formula; space group; system; method; remark; result
MgLa2YO; P4/mmm; -; hybrid DFT (HSE06); -; density of states within about 0.4 eV of the Fermi level 0.693 states/eV per atom
PdCuSn2; P-3m1; (11-20) surface, 4.1 Å film; DFT (r2SCAN); doubtful; density of states within about 0.2 eV of the Fermi level 0.419 states/eV per atom
CaRh2GeP; I4mm; (100) surface, 8.0 Å film; MS0; -; work function 3.99 eV
Zn₂SeTe; P3m1; neutral Te interstitial, 36-site supercell, all Δμ = 0 relative to the elemental phases; hybrid DFT (HSE06); -; formation energy 2.34 eV
Pb2SnSTe2; P3m1; (11-20) surface, 6.6 Å film; HISS; -; calculated smallest direct gap 1.288 eV
PtNi₂CuAl₂(110) surface; P4mm; 8.2-Å-thick slab; DFT (r2SCAN); -; calculated band gap 0.00 eV
Hf₂NbTe₆; -; sheet; DFT (r2SCAN); -; "lattice constant a 3.891 Å; lattice constant b 20.26 Å; height between the outermost atoms 3.562 Å"
Cd₂HgZn₃S₆; P3m1; -; SOGGA; -; "calculated widest gap near the Fermi level 0.762 eV; calculated gap between filled and empty levels 0.762 eV"
SnZnTe₂; -; neutral Sn vacancy defect in a sheet, 36-site supercell; DFT (r2SCAN); doubtful; work function 5.89 eV
NiCu2Al; R3m; -; HISS; -; calculated band gap 0.00 eV
alpha-GeTe; R3m; Fe substituting for Ge, 12.5% Fe; r²SCAN+rVV10; doubtful: the run may have ended in a false, metastable or unconverged electronic or spin state; net spin moment of the cell 3.906 μB
Al2GeO5; Cmcm; (001) surface, 14.2 Å film; hybrid DFT (HSE06); -; "mean distance to the nearest neighbour 1.807 Å; distance between the film's outermost nuclei 12.46 Å; shortest distance between two atoms 1.711 Å"
MgCdZn₂O₄; Cmmm; Cl substitutional on O (next to 2 Cd, 2 Mg and 2 Zn), 1/16 substitution; DFT (r2SCAN); -; substitution energy 3.78 eV
Ni₄Cu; I4/m; -; BEEF-vdW; -; magnetic moment 0.41 μB per atom
Sc₃HfC₂S₂; P3m1; -; DFT (r2SCAN); -; "lattice constant a 3.427 Å; lattice constant c 11.95 Å"
Sr4In2Au6Sn7Ge; I-42m; -; hybrid DFT (HSE06); -; formation energy -0.51 eV per atom